[r2SCAN+rVV10] Ba₂CaPt₄Bi₃ in #115: interband ε2 at 0.5 eV = 44, interband ε2 at 0.75 eV = 36, interband ε2 at 1 eV = 20, interband ε2 at 1.25 eV = 15, interband ε2 at 1.5 eV = 13, interband ε2 at 2 eV = 15
[DFT (r2SCAN)] ordered Ta₇W₀.₅Mo₀.₅ in #123: interband ε2 at 0.5 eV = 37, interband ε2 at 0.75 eV = 14, interband ε2 at 1 eV = 8.0, interband ε2 at 1.25 eV = 7.2, interband ε2 at 1.5 eV = 7.8, interband ε2 at 2 eV = 9.8
[DFT (r2SCAN)] Ca₂Rh₅B₂Sb in #127: interband ε2 at 0.5 eV = 55, interband ε2 at 0.75 eV = 36, interband ε2 at 1 eV = 21, interband ε2 at 1.25 eV = 18, interband ε2 at 1.5 eV = 16, interband ε2 at 2 eV = 19
[DFT (r2SCAN)] NiSnGe in #216: interband ε2 at 3 eV = 13, interband ε2 at 5 eV = 7.0
[DFT (r2SCAN)] HfAl₄C₄ in #164: interband ε2 at 0.5 eV = 3.4, interband ε2 at 0.75 eV = 2.8, interband ε2 at 1 eV = 2.1, interband ε2 at 1.25 eV = 3.9, interband ε2 at 1.5 eV = 6.2, interband ε2 at 2 eV = 8.3
[DFT (r2SCAN)] Cu8Au2Si in C2/m: interband ε2 at 3 eV = 8.4, interband ε2 at 5 eV = 5.9
[DFT (r2SCAN)] Ta₄Ru₂N in #227: interband ε2 at 0.5 eV = 109, interband ε2 at 0.75 eV = 82, interband ε2 at 1 eV = 57, interband ε2 at 1.25 eV = 42, interband ε2 at 1.5 eV = 32, interband ε2 at 2 eV = 24
[DFT (r2SCAN)] Hf₂MoB₆ in #191: interband ε2 at 3 eV = 13, interband ε2 at 5 eV = 12
[DFT (r2SCAN)] CeAl₄ in #139: interband ε2 at 0.5 eV = 65, interband ε2 at 0.75 eV = 54, interband ε2 at 1 eV = 45, interband ε2 at 1.25 eV = 34, interband ε2 at 1.5 eV = 27, interband ε2 at 2 eV = 25
[DFT (r2SCAN)] SrAg₂InS₄ in #121: interband ε2 at 3 eV = 3.9, interband ε2 at 5 eV = 6.9
[DFT (r2SCAN)] ZrNb₄Ru₅ in #123: interband ε2 at 3 eV = 28, interband ε2 at 5 eV = 18
[DFT (r2SCAN)] CaIr₄Sn₆ in #121: interband ε2 at 3 eV = 20, interband ε2 at 5 eV = 11
[DFT (r2SCAN)] Ta₂PdAl₃ in #194: interband ε2 at 0.5 eV = 56, interband ε2 at 0.75 eV = 46, interband ε2 at 1 eV = 40, interband ε2 at 1.25 eV = 35, interband ε2 at 1.5 eV = 26, interband ε2 at 2 eV = 20
[DFT (r2SCAN)] YPdAu in #107: interband ε2 at 3 eV = 11, interband ε2 at 5 eV = 13
[DFT (r2SCAN)] MnFe₂Ru in #139: interband ε2 at 0.5 eV = 58, interband ε2 at 0.75 eV = 58, interband ε2 at 1 eV = 37, interband ε2 at 1.25 eV = 26, interband ε2 at 1.5 eV = 25, interband ε2 at 2 eV = 35
[DFT (r2SCAN)] La₂YHfN₄ in #10: interband ε2 at 3 eV = 4.4, interband ε2 at 5 eV = 4.7
[DFT (r2SCAN)] Ag₃HfF₈ in #221: interband ε2 at 3 eV = 1.2, interband ε2 at 5 eV = 0.22
[DFT (r2SCAN)] HfZrMnRh in F-43m: interband ε2 at 3 eV = 18, interband ε2 at 5 eV = 12
[DFT (r2SCAN)] MnRhAu2 in P4/mmm: interband ε2 at 0.5 eV = 55, interband ε2 at 0.75 eV = 39, interband ε2 at 1 eV = 38, interband ε2 at 1.25 eV = 25, interband ε2 at 1.5 eV = 23, interband ε2 at 2 eV = 28
[DFT (r2SCAN)] SrTaO₃ in #127: interband ε2 at 0.5 eV = 0.85, interband ε2 at 0.75 eV = 0.27, interband ε2 at 1 eV = 0.11, interband ε2 at 1.25 eV = 0.06, interband ε2 at 1.5 eV = 0.04, interband ε2 at 2 eV = 0.15
[DFT (r2SCAN)] CuZn₂GaSe₄ in #160: interband ε2 at 0.5 eV = 7.7, interband ε2 at 0.75 eV = 5.9, interband ε2 at 1 eV = 2.2, interband ε2 at 1.25 eV = 2.5, interband ε2 at 1.5 eV = 4.1, interband ε2 at 2 eV = 1.8
[DFT (r2SCAN)] CaIn₂Ge in #123: interband ε2 at 3 eV = 8.3, interband ε2 at 5 eV = 3.9
[DFT (r2SCAN)] Zr₄GaGe₇ in #119: interband ε2 at 3 eV = 22, interband ε2 at 5 eV = 13
[DFT (r2SCAN)] Ca₂AgZn₄Ge₃ in #115: interband ε2 at 3 eV = 21, interband ε2 at 5 eV = 6.9